{"compound": "zinc-blende CdTe", "space_group": "F-43m", "system": "Ag on Cd's site next to P on Te's site, charge -1, C3v symmetry", "method": "RPBE at r2SCAN's lattice", "P–Ag bond length at the defect (64-site supercell, single k-point) [angstrom]": 2.491}